Simulation summary

Q: What does a calculation of effective masses (r2SCAN on HSE06's structure, without spin-orbit coupling) give for orthorhombic BaLaAlO<sub>4</sub> (No. 62)?
A: The electron DOS mass is 0.58 m_0, the density of states effective mass of holes m<sub>dh</sub> is 3.86 m_0, the mean hole effective mass m<sub>h</sub>* is 1.84 m_0, the smallest splitting between the lowest and next conduction bands near the conduction band minimum is 0.37 eV, the electron effective mass in the lightest direction is 0.48 m_0 and the electron effective mass in the heaviest direction is 0.84 m_0.

Task: estimate the a calculation of effective masses (r2SCAN on HSE06's structure, without spin-orbit coupling) result for orthorhombic SiC (No. 58).
Answer: electron DOS mass 0.59 m_0, density of states effective mass of holes m<sub>dh</sub> 1.58 m_0, mean hole effective mass m<sub>h</sub>* 1.14 m_0, smallest splitting between the lowest and next conduction bands near the conduction band minimum 0.51 eV, electron effective mass in the lightest direction 0.28 m_0 and electron effective mass in the heaviest direction 0.44 m_0
In experiments on SiC (4H, P63mc), the hole mass is 1 m_e (density-of-states). In experiments on SiC (phase not stated), the electron mass is 0.6 m_e.

Task: estimate the a calculation of effective masses (r2SCAN on HSE06's structure, without spin-orbit coupling) result for Li5Ga4Al11O10N10 (Pmc21).
Answer: electron DOS mass 0.36 m_0, density of states effective mass of holes m<sub>dh</sub> 0.80 m_0, mean hole effective mass m<sub>h</sub>* 1.06 m_0, smallest splitting between the lowest and next conduction bands near the conduction band minimum 0.36 eV, electron effective mass in the lightest direction 0.27 m_0 and interband spacing to the next-higher band at the electron band edge 0.41 eV

Q: What does r2SCAN+rVV10 give for monoclinic Mg<sub>9</sub>Zn<sub>2</sub>O<sub>10</sub>(OH)F (No. 11)?
A: The electron DOS mass is 0.38 m_0, the density of states effective mass of holes m<sub>dh</sub> is 9.50 m_0, the smallest splitting between the lowest and next conduction bands near the conduction band minimum is 1.12 eV, the electron effective mass in the lightest direction is 0.38 m_0, the electron effective mass in the heaviest direction is 0.39 m_0 and the splitting between the spin-up and spin-down conduction band minima is 0.00 eV.

Q: What does a calculation of effective masses (r2SCAN on HSE06's structure, without spin-orbit coupling) give for hexagonal BN (No. 194)?
A: The electron DOS mass is 0.65 m_0, the density of states effective mass of holes m<sub>dh</sub> is 6.13 m_0, the mean hole effective mass m<sub>h</sub>* is 1.17 m_0, the smallest splitting between the lowest and next conduction bands near the conduction band minimum is 3.46 eV, the electron effective mass in the lightest direction is 0.35 m_0 and the electron effective mass in the heaviest direction is 0.89 m_0.

Task: estimate the r2SCAN+rVV10 result for LiGaAlSbO6 (Pna21).
Answer: electron DOS mass 0.36 m_0, density of states effective mass of holes m<sub>dh</sub> 7.17 m_0, smallest splitting between the lowest and next conduction bands near the conduction band minimum 1.64 eV, electron effective mass in the lightest direction 0.35 m_0, electron effective mass in the heaviest direction 0.39 m_0 and splitting between the spin-up and spin-down conduction band minima 0.00 eV

Task: estimate the r2SCAN, without spin-orbit coupling, at 300 K result for monoclinic Mg<sub>7</sub>Cd<sub>8</sub>SnSi<sub>16</sub>P<sub>32</sub> (No. 3).
Answer: electron DOS mass 0.43 m_0 and density of states effective mass of holes m<sub>dh</sub> 3.64 m_0

Q: What does r2SCAN+rVV10 give for trigonal LaAlTeO<sub>6</sub> (No. 163)?
A: The electron DOS mass is 0.71 m_0, the density of states effective mass of holes m<sub>dh</sub> is 12.39 m_0, the smallest splitting between the lowest and next conduction bands near the conduction band minimum is 0.21 eV, the electron effective mass in the lightest direction is 0.62 m_0, the electron effective mass in the heaviest direction is 1.12 m_0 and the splitting between the spin-up and spin-down conduction band minima is 0.00 eV.

Q: What does r2SCAN+rVV10 give for Dy3CdO2(BH4)2Br4F (P3)?
A: The electron DOS mass is 2.14 m_0, the density of states effective mass of holes m<sub>dh</sub> is 6.63 m_0, the smallest splitting between the lowest and next conduction bands near the conduction band minimum is 0.32 eV, the electron effective mass in the lightest direction is 0.84 m_0, the interband spacing to the next-higher band at the electron band edge is 0.40 eV and the lowest hole effective mass in any crystal direction is 3.17 m_0.

Task: estimate the r2SCAN+rVV10 result for orthorhombic SrPr<sub>2</sub>Sc<sub>2</sub>O<sub>7</sub> (No. 36).
Answer: electron DOS mass 1.16 m_0, density of states effective mass of holes m<sub>dh</sub> 2.64 m_0, smallest splitting between the lowest and next conduction bands near the conduction band minimum 0.08 eV, electron effective mass in the lightest direction 0.60 m_0, electron effective mass in the heaviest direction 5.50 m_0 and splitting between the spin-up and spin-down conduction band minima 0.00 eV